DFT results

We ran r²SCAN+rVV10 on CoRuMgGe (110) (F-43m) (6.3 Å film) (remark: doubtful: the cells may be in different spin or electronic states, so their differences needn't come from the stated change) and found that its surface energy σ is 1.73 J m-2.
We ran AM05 on Al8RuFe3Ti4 (P-43m) and found that its hole effective mass m_h* harmonically averaged over directions is 0.863 m0 and its ΔH_mix relative to TiRuAl2 (F-43m) and TiFeAl2 (F-43m) is 2.100 meV atom⁻¹.
We ran DFT-LDA on CoSnGe (110) (F-43m) (18.7 Å film) (remark: doubtful: the k-mesh, or the interpolation on it, may be too coarse) and found that its density of states within about 0.2 eV of the Fermi energy is 0.619 states/eV per atom.
When a neutral Al interstitial in YGa6AlN8 (P-42m) (32-atom cell) is calculated with r2SCAN meta-GGA, the largest displacement magnitude among host-lattice atoms is 0.936 angstrom.
We ran optPBE-vdW on SnMg3SrN4 (010) (Cm) (3.4 Å film) (remark: doubtful: it includes the strain energy of another functional's geometry) and found that its surface energy σ is 1.39 J m-2.
We ran MS1 on Ge2SnTe4 (110) (C2/m) (11.6 Å film) (remark: doubtful: it includes the strain energy of another functional's geometry) and found that its surface energy σ is 0.19 J m-2.
When a (001) film of FeF2 (about 10 Å thick) is calculated with HSE06 hybrid DFT (remark: not the ground state; doubtful: the result may owe much to the strain of another method's geometry), the valence band maximum below the vacuum level is 6.05 eV.
We ran r2SCAN meta-GGA on CuRh3Sc4 (110) (P4/mmm) (4.5 Å film) and found that its mean nearest-neighbour distance is 2.614 angstrom, its vertical distance between the film's topmost and bottommost nuclei is 2.342 angstrom and its shortest interatomic distance d_min is 2.584 angstrom.
We ran DFT (PBEsol) on V8N (100) (P4_2/mnm) (8.6 Å film) and found that its surface energy σ is 2.96 J m-2.
When InAl2NP2 (Imm2) is calculated with r2SCAN meta-GGA (remark: doubtful), the hole effective mass m_h* harmonically averaged over directions is 0.329 m0.
We ran DFT (PBEsol) on H(i)^{0} in Ni14MnV (P4/mmm) (32-atom cell) and found that its density of states within about 0.4 eV of the Fermi energy is 1.388 states/eV per atom, its spin polarisation near the Fermi level is -20.95 %, its total spin magnetic moment of the cell is 13.61 μB and its maximum atom-resolved spin moment is 2.812 μB.
We ran SevenNet-l3i5+D3(BJ) (machine-learned potential) on InAlBP3 (Imm2) (remark: doubtful: it relaxed to a cell whose proportions differ from the given one's by over 8%) and found that its bulk modulus B_0 is 90 GPa.
We ran PET-OMAD-S (machine-learned potential) on HgScRbBr6 (11-20) (P312) (3.5 Å film) and found that its surface energy σ is 0.11 J m-2.
When Cs2Rh2Se3S (Cm) is calculated with HSE06 hybrid DFT, the calculated electronic band gap is 1.86 eV.
We ran r²SCAN+rVV10 on V(Zn)^{0} (next to 1 Se and 3 Te) in Zn2Cd5Se3Te4 (R3m) (42-atom cell, from the pure elements) (remark: doubtful: it includes the strain energy of another functional's geometry) and found that its ΔE_f is 2.99 eV.
We ran r²SCAN+SOC on WV8 (100) (I4/mmm) (8.9 Å film) and found that its density of states within about 0.2 eV of the Fermi energy is 1.108 states/eV per atom.
We ran HSE06 hybrid DFT on Cl(F) (1-fold site) in cesium tetrafluoroantimonate(III) (CsSbF4) (C2) (1 in 16) and found that its ΔE_sub is 2.04 eV.
When Sn4AuSb3 (Pmn2_1) is calculated with DFT-LDA, the density of states within about 0.4 eV of the Fermi energy is 0.207 states/eV per atom.
When As substituting for S (site 6 of 7) in MgCd2Zn4S7 (Cm) (1 in 14) is calculated with DFT (PBEsol), the ΔE_sub is 2.65 eV.
We ran r2SCAN meta-GGA on As(Te) (5-fold site) in PtNa2Te2 (Cmc2_1) (1 in 12) and found that its total spin magnetic moment of the cell is 1 μB and its maximum atom-resolved spin moment is 0.278 μB.
When Ni2PdCo3 (11-20) (P-6m2) (3.8 Å film) is calculated with HSE06 hybrid DFT, the calculated electronic band gap is 0.00 eV.
We ran DFT-LDA on NbNaK2Se4 (100) (I-42m) (12.0 Å film) and found that its calculated electronic band gap is 1.54 eV.
We ran SevenNet-0 (machine-learned potential) on Ni3ZrHf2Mg3 (Amm2) and found that its formation enthalpy is -0.22 eV atom⁻¹.
We ran r2SCAN meta-GGA on a (10-10) film of Ca3PtAl3Sn2 (about 12 Å thick (on the ordered crystal's own axes), with Li for the outermost Ca) and found that its work function is 4.28 eV.
When W3NbS6Se2 (P3m1) is calculated with rVV10, the density of states within about 0.4 eV of the Fermi energy is 0.218 states/eV per atom.
When Mg(Ni) (site 3 of 3) in Ni5Ba6O15 (R32) (1 in 5) is calculated with HLE17, the total spin magnetic moment of the cell is 0.000 μB and the maximum atom-resolved spin moment is 0.035 μB.
When Zr(Hf) in GaCuPdHf (F-43m) (1 in 8) is calculated with rev-vdW-DF2, the density of states within about 0.4 eV of the Fermi energy is 0.375 states/eV per atom.
We ran DFT (PBEsol) on the (100) surface of ZnTa2O6 (Imm2) (8.4 Å film) and found that its valence band maximum below the vacuum level is 6.93 eV.
When NiZr2P2 (P6_3/mmc) is calculated with DFT (PBEsol), the formation enthalpy is -1.41 eV atom⁻¹.
When Al(i)^{0} in AlTi3C (Cmcm) (30-atom cell, from the pure elements) is calculated with r2SCAN meta-GGA, the ΔE_f is 2.94 eV.
When a (110) surface slab of Ni2PtCo2 (about 7 Å thick (on the ordered crystal's own axes), with Mn for the outermost Pt) is calculated with r2SCAN meta-GGA, the density of states within about 0.2 eV of the Fermi energy is 0.808 states/eV per atom, the spin polarisation near the Fermi level is -63.17 % and the maximum atom-resolved spin moment is 4.204 μB.
We ran MS-B86bl on Si(Cr)^{0} in FeCrVSi (F-43m) (32-atom cell, from the pure elements) (remark: doubtful: it includes the strain energy of another functional's geometry) and found that its ΔE_f is 0.92 eV.